First-principles data

LuPd2Si (lutetium palladium silicide) (Pnma), structure relaxed with r2SCAN, axes chosen so that a > b > c
functional: HSE06 + Boltzmann transport with a constant mean free path
remark: the same calculation in r2SCAN missed its lab check; so anisotropic that a polycrystal's value can lie far from the mean
ordinary weak-field Hall coefficient at 295 K (negative if electron-like) (field along a): -2.62 ×10⁻¹⁰ m³/C
ordinary weak-field Hall coefficient at 295 K (negative if electron-like) (field along b): -3.99 ×10⁻¹⁰ m³/C
ordinary weak-field Hall coefficient at 295 K (negative if electron-like) (field along c): -8.51 ×10⁻¹⁰ m³/C
ordinary weak-field Hall coefficient at 295 K (negative if electron-like) (averaged over directions): -5.04 ×10⁻¹⁰ m³/C

Ir (Fm-3m), freestanding [110]-oriented nanowire, 0.63 nm in diameter,, periodic cell of 6 atoms, current parallel to the wire, at 300 K
functional: RPBE on rescaled r2SCAN geometries
remark: not checked against measurements; the relaxation wasn't fully converged; functionals differ widely on its moments
ballistic conductance (Fermi level shifted by -0.2 eV): 8.40 G₀
ballistic conductance (Fermi level shifted by -0.1 eV): 8.21 G₀
ballistic conductance (Fermi level shifted by +0.1 eV): 8.31 G₀
ballistic conductance (Fermi level shifted by +0.2 eV): 6.63 G₀

Ba (Im-3m), r2SCAN structure
functional: LAK
remark: the structure isn't fully relaxed
ballistic conductance per area (across the (001) plane): 0.294 ×10¹⁵ S/m²
ballistic conductance per area (across the (110) plane): 0.301 ×10¹⁵ S/m²
ballistic conductance per area (across the (111) plane): 0.301 ×10¹⁵ S/m²

intermetallic Au2Be (I4/mmm)
functional: r2SCAN + Boltzmann transport
remark: this method missed its lab check
phonon-limited resistivity at 295 K (along a): 8.22 μΩ cm
phonon-limited resistivity at 295 K (along c): 8.15 μΩ cm
phonon-limited resistivity at 295 K (averaged over directions): 8.19 μΩ cm

acid dissociation [Ta(C4H4O6)(OH)3(H2O)] ⇌ [Ta(C4H3O6)(OH)3]⁻ + H2O + H⁺ in aqueous solution, ligand, in any protonation state: L-tartrate
functional: PBE0-D3(BJ)/SMD//B3LYP-D4 with 12 explicit outer waters
remark: the same calculation in ωB97M-V/SMD missed its lab check; the method's mean absolute error on like measurements is 2.2 log units
pKa at 25 °C: -1.8

wurtzite-structure GaN with 12.5% cation-site occupancy by silicon and 4.17% charge-compensating metal-site vacancies, single-domain, fully relaxed Ga40Si6N48 supercell, one special quasi-random structure
functional: HSE06 hybrid DFT
remark: the same calculation in r2SCAN+rVV10 missed its lab check
piezoelectric constant d33: 2.7 pm/V
piezoelectric constant d31: -1.3 pm/V
piezoelectric constant d15: -3.0 pm/V
piezoelectric constant d33,f of a clamped film (along c): 2.09 pm/V

V_O defect in the interface region of a-Al2O3 on a-InGaZn4O7, 6.7 Å into the amorphous InGaZn4O7 from interface 2, total charge 0, reaction: the O vacancy + H2 → 2 H on its cations
functional: r2SCAN meta-GGA
remark: one path at one site in one model; not checked against measurements
energy of the initial state relative to the neutral site alone and H2 in the gas: 0.64 eV
energy of the transition state relative to the neutral site alone and H2 in the gas: 1.40 eV

Zn-site-doped ZnO (P63mc, [B]/([B]+[Zn]) = 2.78%, N_B = 1.2×10²¹ cm⁻³), neutral dopants in a periodic supercell, undoped r2SCAN lattice parameters, without SOC
functional: TASK on r2SCAN geometries
remark: the same calculation in HSE06 missed its lab check
calculated change in the band gap on doping (between the host-like band edges): -0.094 eV

Rh(acac)(CO)2/Rh(211), acac: acetylacetonate
functional: optB88-vdW//rev-vdW-DF2
remark: the same calculation in rev-vdW-DF2 missed its lab check on binding energies; some starts fell apart, so it may be short-lived
harmonic free energy of adsorption at 10 Pa (200 °C): -2.71 eV
harmonic free energy of adsorption at 10 Pa (300 °C): -2.42 eV
harmonic free energy of adsorption at 10 Pa (400 °C): -2.13 eV

bare Si(001)-2×1 surface, reaction SiF4(g) → SiF3* + F* (dissociative adsorption; the two halves go to the two atoms of one dimer) at whichever two nearby dimer atoms give the lowest path (bare Si and bare Si), 2.36 nm² slab cell
functional: r2SCAN+rVV10
zero-point correction to the activation barrier (from the adsorbed state): -0.01 eV
zero-point correction to the transition-state energy (relative to the separated reactants): 0.00 eV
zero-point correction to the adsorption energy before reaction: 0.01 eV
zero-point correction to the reaction energy (from the separated reactants to the product): 0.02 eV

pyridine adsorbed on the clean W(110) surface, associative (non-dissociative) adsorption at 0.88 nm⁻²
functional: r2SCAN+rVV10
net Bader charge on the adsorbate: -1.25 e
work function change on adsorption: -0.70 eV

AsH2⁺ + SH⁻ channel in the electron-impact ion-pair dissociation of gas-phase AsH2(SH)
functional: PBE0-D3(BJ)//ωB97X-D3(BJ)
remark: not checked against measurements
thermochemical threshold energy at 0 K: 9.88 eV

HN(CH3)2 on the Al/Rh-terminated (110) surface of RhAl
functional: detailed balance with unit sticking on optB88-vdW//rev-vdW-DF2
remark: the same calculation in rev-vdW-DF2 missed its lab check on binding energies
log10 of the desorption rate constant in s⁻¹ (200 °C): 5.3
log10 of the desorption rate constant in s⁻¹ (300 °C): 7.2
log10 of the desorption rate constant in s⁻¹ (400 °C): 8.6

Ge–H bond-breaking reaction between HF and the GeH(GeH3)2–H cluster model of Ge in water, no further explicit waters, etchant at 1 mol/L, direct path with no adduct
functional: PBE0-D3(BJ)/SMD//B3LYP-D4
remark: this method missed its lab check; ωB97M-V's barriers for Ge and SiGe are far above those from measured etch rates
Gibbs energy barrier at 25 °C (largest rise from the reactants or any minimum reached first): 171.7 kJ/mol
log10 of the Eyring rate per bond in s⁻¹ (25 °C, 1 mol/L of etchant): -17.3

an isolated pair of neutral Ir atoms, lowest electronic state found, relative to the separate atoms
functional: scalar-relativistic MP2
remark: not checked against measurements; lacks spin-orbit coupling, which matters here
interaction energy (1.1 Å apart): 186.0 eV
interaction energy (1.2 Å apart): 111.7 eV
interaction energy (1.3 Å apart): 65.77 eV
interaction energy (1.4 Å apart): 37.38 eV
interaction energy (1.5 Å apart): 19.79 eV

the second transition state in the aqueous cleavage of the Si-N bond of SiF3-NHSiH3 (a cluster model of silicon nitride) by HF with H3O⁺, 3 further explicit waters, etchant at 1 mol/L, its parts already together, associative path; at this point: H transfer
functional: B3LYP-D4/C-PCM
Si-N distance (bond to the leaving group): 1.782 Å
magnitude of the imaginary frequency: 888 cm-1

AlAs (aluminum arsenide) (F-43m), substitutional Se on the As sublattice at an anti-phase boundary on (110), after shear displacement parallel to the boundary plane, starting from the ideal structure, defect charge q = +1
functional: r2SCAN meta-GGA
distance from Se to its nearest atom (on the site nearest the fault plane): 2.517 Å
distance from Se to its nearest atom (far from the fault): 2.555 Å

NiCl2(10-14) surface, ligand transfer Cl* + HCOOH → HCOO* + HCl, which hands HCOO to a top Ni atom (originally bonded to 5 Cl), lateral cell area of 1.44 nm²
functional: ωB97M-V//r2SCAN+rVV10
remark: not checked against measurements
adsorption energy before reaction (negative if bound): -0.97 eV
reaction energy (from the separated reactants to the separated products): 0.36 eV
reaction energy (from the separated reactants to the adsorbed products, before desorption): 0.06 eV
desorption energy of the gaseous product: 0.30 eV

α-cristobalite SiO2(101) with 4.9 single silanols per nm², O atom (in C13H17HfO4; bonded to 2 O) of the adsorbed product of the step O-Hf(MeCp)2(OMe)* + O3 → O-Hf(MeCp)(OMe)(MeCpO3)* (earlier: Hf(MeCp)2Me(OMe) binds at O-H and loses Me as CH4), coverage 0.61 per nm²
functional: PBEsol ΔSCF on r2SCAN+rVV10 geometries
remark: its lab check passed, but had no case like this; the product may have lower forms; less sure, as electrons probably drifted into a level that the hole pulls down
core-level O 1s binding energy (from the vacuum level of the adsorbate-free surface, calibrated to one measured line): 540.16 eV
core-level O 1s binding-energy shift (relative to the substrate's own line): 2.21 eV

an adlayer of CH3CH(CH2)CH3 on Al-terminated θ-CuAl2(001), 1.46 nm² cell
functional: optB88-vdW//rev-vdW-DF2
remark: not checked against measurements; the surface itself rearranges
mean formation energy per adsorbate (3.4 per nm², against CH4(g) and H2(g)): 1.74 eV
mean formation energy per adsorbate (4.1 per nm², against CH4(g) and H2(g)): 1.73 eV
mean formation energy per adsorbate (4.8 per nm², against CH4(g) and H2(g)): 1.94 eV
mean formation energy per adsorbate (5.5 per nm², against CH4(g) and H2(g)): 2.17 eV

free-standing brookite TiO2(001) slab with 6 cation layers, 2 O removed from each face of the 50 Å² slab cell with 2 F added for each one, indexed using cell edges of 9.2, 5.4 and 5.1 Å
functional: r2SCAN on r2SCAN+rVV10 geometries
remark: not checked against measurements; these methods wrongly put other TiO2 phases below rutile
energy relative to the bulk rutile (P42/mnm) phase and free HF and H2O at 0 K: -62.9 meV per cation
energy of the crystal that it was cut from relative to the bulk rutile (P42/mnm) phase: -28.7 meV per cation

monoclinic HfO2 (P21/c), Ni on Hf's site, net spin 2 μB at charge 0 and 1 μB at charge -1
functional: HSE06 hybrid DFT
remark: the spin is unsure; such values missed their lab check
effective phonon energy (charge 0, along the 0/-1 configuration coordinate): 26 meV
relaxation energy (charge -1, from the geometry of charge 0): 1.32 eV
Huang Rhys factor (charge -1, from the geometry of charge 0): 39
effective phonon energy (charge -1, along the 0/-1 configuration coordinate): 29 meV
emission width at 0 K (electron capture at charge 0): 0.52 eV

amorphous In-Ga-Zn-O (In:Ga:Zn = 4:2:3), O atom (bonded to 2 In, 1 Ga and 1 Zn at 1.88 to 2.37 Å), defect-free, melt-quenched sample 3
functional: r2SCAN with semicore states
remark: such values missed their lab check; a learned potential made the glass
quadrupole coupling C_Q of ¹⁷O: -2.09 MHz

aqueous equilibrium [MoO3(OH)]⁻ + C2H4O3 ⇌ [MoO2(C2H2O3)(OH)(H2O)]⁻, ligand, in any protonation state: glycolate
functional: PBE0-D3(BJ)/SMD//B3LYP-D4 with 12 explicit outer waters
remark: not checked against measurements, and ωB97M-V/SMD's mean absolute error on binding constants is 1.8 log units
log10 of the equilibrium constant at 25 °C: 2.6

the gas-phase reaction SnH3(hmds) → SnH3 + hmds, hmds: bis(trimethylsilyl)amido
functional: a collision-limit estimate on ωB97M(2)//PBE0-D3(BJ)
remark: not checked against measurements
log10 of an upper bound on the high-pressure rate constant in s⁻¹ (200 °C): -18.4
log10 of an upper bound on the high-pressure rate constant in s⁻¹ (300 °C): -11.8
log10 of an upper bound on the high-pressure rate constant in s⁻¹ (400 °C): -7.2

cubic Y2O3 (Ia-3), C migration by the interstitial mechanism, path: the lowest for long-range travel, charge +4
functional: r2SCAN meta-GGA
remark: a rival form or path lies close; not checked against measurements
lowest principal value of the saddle's elastic dipole less the ground state's orientation average (positive if it expands the crystal): -10.4 eV
middle principal value of the saddle's elastic dipole less the ground state's orientation average (positive if it expands the crystal): 0.2 eV
highest principal value of the saddle's elastic dipole less the ground state's orientation average (positive if it expands the crystal): 1.4 eV

amorphous Si3N4 with 4.3 NH2 and 4.3 NH per 100 Å² of surface, reaction Mo(C6H6)2 → Mo(C6H6)* + C6H6 at a full inhibitor layer of acetic acid (bound by AcOH + NH2* → C2H3O2* + NH3; 4.3 per nm²), less one molecule per cell,, A = 1.16 nm², P = 10 Pa
functional: transition-state theory on ωB97M-V//r2SCAN+rVV10
remark: not checked against measurements; a structure isn't fully relaxed; its edge-sharing tetrahedra may be unusually reactive; one patch of a glass that a learned potential made; the slab has a lower form; with estimated vibrations
log10 of the net rate per site in s⁻¹, ignoring competing reactions (150 °C): -11.0
log10 of the net rate per site in s⁻¹, ignoring competing reactions (250 °C): -8.3
log10 of the net rate per site in s⁻¹, ignoring competing reactions (350 °C): -6.5

cyclo[CH2CH2CH2CH2CH2CH]* → cyclo[CH2CH2CH2CH2CHCH]* + H* on Ru(0001)
functional: rev-vdW-DF2
C-H distance in the transition state (breaking bond): 1.37 Å
magnitude of the transition state's imaginary frequency (rigid slab): 378 cm-1
net Bader charge on the adsorbate in the transition state: -0.12 e
zero-point correction to the forward barrier: -0.12 eV

gas-phase ion-pair formation e⁻ + IrCp(CO)(py) → IrCp(py)⁻ (rearranged) + CO⁺ + e⁻, py: pyridine
functional: ωB97M-V//ωB97X-D3(BJ)
remark: not checked against measurements
thermochemical threshold energy at 0 K: 15.30 eV

amorphous In-Ga-Zn-O (In:Ga:Zn = 1:3:2), O atom (bonded to 1 Ga and 3 Zn at 1.91 to 2.23 Å), defect-free, melt-quenched sample 5
functional: r2SCAN with semicore states
remark: such values missed their lab check; a learned potential made the glass; the sign means little, as η is near 1
quadrupole coupling C_Q of ¹⁷O: -2.00 MHz

InAs (F-43m), perfect screw dislocation, Burgers vector 1/2⟨110⟩, line along ⟨110⟩, core structure: shuffle set, in the middle of a six-membered ring, dipole array with cores 21 Å apart
functional: r2SCAN meta-GGA
remark: the same calculation in HSE06 missed its lab check; the cell has little or no gap, so it may not be converged
highest filled level above the bulk valence band (with a bulk gap of 0.08 eV): 0.09 eV
lowest empty level above the bulk valence band (with a bulk gap of 0.08 eV): 0.19 eV

titanium-doped Hf0.5Zr0.5O2 in the polar Pca2_1 phase, Ti on 6.25% of cation sites, (001) layer under equibiaxial strain of -3%, one Hf15Zr15Ti2O64 special quasi-random cell, domain-wall-free switching with interchange of spacer and polar sublayers
functional: HSE06 on r2SCAN+rVV10 geometries
calculated band gap (at the transition state): 4.73 eV